DFT results

## KBeH3 (P2_12_12_1)
r²SCAN+rVV10 results
formation energy per atom: -0.32 eV per atom

## NiTa2O6 (P42/mnm)
r²SCAN+U results
formation energy per atom: -2.79 eV per atom